BEEF-vdW predicts that ordered Hf0.75Ti0.25Se1.25Te0.75 in P3m1, No. 156 (external pressure of 8 GPa) has a volume of 23 Å^3/atom.
PBEsol gives intermetallic WPd2Ag in P4/mmm, No. 123 (biaxial ε∥ = -0.75%, (001) plane) (remark: without LO-TO splitting) a highest Γ-point phonon frequency of 216 1/cm.
r2SCAN gives rubidium barium bismuth antimonide (Rb2Ba2BiSb) in P-4m2, No. 115 a volume of 51 Å^3/atom.
PBEsol predicts that intermetallic ScTiCu4Al2 in P4/mmm, No. 123 has a C33 of 188.6 GPa, a C44 of 96.57 GPa, a Poisson's ratio νH in the Hill approximation of 0.285, a longitudinal wave speed cL in a polycrystal of 6.066 km/s, a speed of sound (shear waves, polycrystal) of 3.325 km/s and a Debye temperature ΘD from the average sound velocity of 460.5 K.
r2SCAN gives intermetallic ScMo5 in P4/mmm, No. 123 a volume of 16 Å^3/atom.
LDA predicts that WPt2Cu in P4/mmm has a B0 of 281 GPa.
HSE06 predicts that tin hafnium oxide (SnHfO4) in Pmmm, No. 47 has a formation enthalpy of -2.6 eV atom⁻¹.
WC gives intermetallic AgAuIn4 in P4/mmm, No. 123 a formation enthalpy of -0.1 eV atom⁻¹.